DFT results

Calculations on the (1 1 0) face of Ti₃CO (C2/c, monoclinic) with the study of adsorption in HSE06 (starting from r²SCAN's structures) yield a HSE06 ΔE_ads(H) of -1.49 eV.

With r²SCAN, we obtain for LaNi2Si (Cmcm) a calculated E_gap of 0.00 eV.